Computed values

BaGe2P2 [No. 105], Rb_Ba (14-fold site), 1 in every 8 substituted / r2SCAN / unit cell dimension a: 7.651 angstrom / cell parameter along the c axis: 8.587 angstrom / average distance from the dopant site to its 14 nearest neighbors: 3.647 angstrom / relative change in mean atomic volume: 0.322 %
Sr2Au [No. 58] / r2SCAN / unit cell dimension a: 7.256 angstrom / b-axis lattice constant: 7.557 angstrom / cell parameter along the c axis: 4.553 angstrom
Ca3PtGa3Sn2 [No. 189] / r2SCAN / unit cell dimension a: 7.263 angstrom / cell parameter along the c axis: 4.430 angstrom / ρ: 6.252 g/cc / mean distance to the closest neighbouring atom: 2.845 angstrom / separation of the closest pair of atoms: 2.743 angstrom
Mg2AuZn3 [No. 166], Pb_Mg, 25% Pb doping / r2SCAN / unit cell dimension a: 5.250 angstrom / cell parameter along the c axis: 13.20 angstrom / average distance from the dopant site to its 16 nearest neighbors: 3.174 angstrom / relative change in mean atomic volume: 5.846 %
MgS [No. 36] / HSE06 / unit cell dimension a: 4.026 angstrom / b-axis lattice constant: 6.977 angstrom / cell parameter along the c axis: 6.447 angstrom / ρ: 2.067 g/cc / mean distance to the closest neighbouring atom: 2.448 angstrom / average distance between S and its 4 nearest neighbours: 2.450 angstrom; vs experimental value: MgS (cubic, Fm-3m): density 2.68 g/cm³ (theoretical density)
Cr3Mn3Te8 [No. 166] / r2SCAN / unit cell dimension a: 8.181 angstrom / cell parameter along the c axis: 20.03 angstrom
CrRhNi2 [No. 22] / r2SCAN (remark: doubtful) / unit cell dimension a: 5.100 angstrom / b-axis lattice constant: 5.106 angstrom / cell parameter along the c axis: 7.307 angstrom
W2Mo2S5Te3 [P3m1], As substituting for Te (site 3 of 3), 1 in 9 / r2SCAN+D3(BJ) / unit cell dimension a: 3.296 angstrom / cell parameter along the c axis: 25.91 angstrom / average distance from the dopant site to its 3 nearest neighbors: 2.558 angstrom / relative change in mean atomic volume: -0.773 %